Crystal, Space group, Method, Theoretical Eg [eV]
rhombohedral Ca2BiCl, R-3m, DFT-HSE06, 1.0